Formula & Space group & Functional & Formation energy [eV atom⁻¹] \\
\hline
Ti7O12 & P-6 & GGA-PBE & -2.80 \\
BaCuZnAs2 & I-4m2 & r²SCAN & -0.69 \\
monoclinic AgFr2Se4Ta & C2, no. 5 & r2SCAN+rVV10 & -1.09 \\
orthorhombic Be4NiTi & Cmmm, no. 65 & r²SCAN & -0.28 \\